a-In-Zn-O (In:Zn = 2:1) containing an O_i defect, at a site where it rests at charge 0 as a peroxide ion, with O bonded to Zn at 2.02 Å, In at 2.31 Å, and O bonded to In at 2.12 Å, Zn at 2.15 Å, Zn at 2.16 Å / HSE06 hybrid DFT (remark: a learned potential made the glass; not checked against measurements, and a related check on crystals missed; the RPA puts such levels lower in energy; one site in one model) / (0/−2) thermodynamic transition level below the conduction band edge 0.49 eV
monoclinic HfO₂ (space group P2₁/c), C interstitial (Cᵢ), charge -1, spin 1/2, about C1 symmetry, nucleus: C with 1 O at 1.43 Å and 3 Hf at 2.17 to 2.51 Å, part of the defect and with the most spin / r²SCAN on HSE06 geometries (remark: this charge is never the stable one) / N↑ − N↓ in the atom's Voronoi cell 0.590 electrons